Calculated properties

r²SCAN+rVV10 run on trigonal TaLi2N2 (space group P-3m1) finished: mean atomic volume = 9 A^3/atom
isotropic Eliashberg theory in PBEsol run on Cu2SeS (space group P3m1) finished: superconducting Tc within the isotropic approximation to Eliashberg theory = 1.6 K